First-principles data

Compound & Symmetry & Case & Method & Result \\
\hline
α-Al2O3 & R-3c & Re on Al's site, charge -1, spin 1/2, about C1 symmetry, nucleus: Al with 6 O at 1.81 to 1.99 Å, 3.51 Å from the atom with the most spin & HSE06 & ²⁷Al nuclear quadrupole coupling constant (NQCC) -4.12 MHz; electric field gradient asymmetry parameter 0.56; integrated spin magnetization in the atom's Voronoi volume 0.002 electrons; integrated s spin density inside the atomic PAW sphere 0.001 electrons; local p-channel spin population (PAW-sphere projection) 0.001 electrons \\
aluminum nitride (AlN) & - & Zn$_{\mathrm{Al}}$, charge 0, spin 1/2, about C3v symmetry, nucleus: Al with 4 N at 1.87 to 1.90 Å, 1.9 Å from the atom with the most spin, mean of 3 alike & HSE06 & ²⁷Al nuclear quadrupole coupling constant (NQCC) 4.86 MHz; electric field gradient asymmetry parameter 0.48; integrated spin magnetization in the atom's Voronoi volume -0.003 electrons; integrated s spin density inside the atomic PAW sphere -0.003 electrons; local p-channel spin population (PAW-sphere projection) -0.004 electrons; d-orbital spin population in the atom's PAW sphere 0.003 electrons \\